Cs$_2$InRhTe$_2$Se$_2$ (space group R$\bar{3}$m, no. 166), temperature: 300, doping: 20 by r2SCAN meta-GGA => Fermi surface complexity factor at 300 K for an electron concentration of 10²⁰ cm⁻³ 3.6, ratio of the maximum n-type power factor along the best axis to the worst-axis power factor at the same carrier concentration and 300 K 17.9, p-type N$_v$*K* at 300 K and a carrier density of 10²⁰ cm⁻³ 0.5, p-type PF_best/PF_worst at 300 K and the optimal doping for the best axis 68.0
Rb$_{13}$Ag$_2$P$_5$ (space group P6$_3$/mmc, no. 194), temperature: 300, doping: 20 by r2SCAN meta-GGA => Fermi surface complexity factor at 300 K for an electron concentration of 10²⁰ cm⁻³ 0.3, ratio of the maximum n-type power factor along the best axis to the worst-axis power factor at the same carrier concentration and 300 K 1.3, p-type N$_v$*K* at 300 K and a carrier density of 10²⁰ cm⁻³ 1.0, p-type PF_best/PF_worst at 300 K and the optimal doping for the best axis 8.7
MoSeS (space group P$\bar{6}$m2, no. 187), temperature: 300, doping: 20 by r2SCAN meta-GGA => Fermi surface complexity factor at 300 K for an electron concentration of 10²⁰ cm⁻³ 2.3, ratio of the maximum n-type power factor along the best axis to the worst-axis power factor at the same carrier concentration and 300 K 1000, p-type N$_v$*K* at 300 K and a carrier density of 10²⁰ cm⁻³ 1.5, p-type PF_best/PF_worst at 300 K and the optimal doping for the best axis 3.2